Calculated properties

Task: estimate the r2SCAN result for BaAl2GaSi (I4mm).
Answer: density 4.370 g/cm³, mean distance to the nearest neighbour 2.788 Å, lattice constant a 4.454 Å, lattice constant c 11.07 Å, mean distance from Ga to its 4 nearest neighbours 2.632 Å and mean distance from Al to its 4 nearest neighbours 2.628 Å

Task: estimate the BEEF-vdW result for CaLiYIn (F-43m).
Answer: lowest optical phonon at the zone centre (negative if imaginary) 114.2 cm⁻¹

Q: What does r2SCAN give for orthorhombic Ga₂BAs₃ (No. 44) (in the Ga₂BP₃ lattice)?
A: The mean distance to the nearest neighbour is 2.126 Å and the mean distance from the As site to its first shell of neighbours is 2.149 Å.

Task: estimate the LDA result for hexagonal Pb₂GaFe₃ (No. 191).
Answer: density of states within about 0.4 eV of the Fermi level 0.709 states/eV per atom and largest spin moment on one atom 1.994 μB